Q: What does DFT (r2SCAN) give for the magnesium hafnium nitride MgHf$_3$N$_4$ (Pm$\bar{3}$m, no. 221)?
A: The density of electronic states g(E) within roughly 0.2 eV on either side of the Fermi level is 0.143 states/eV per atom.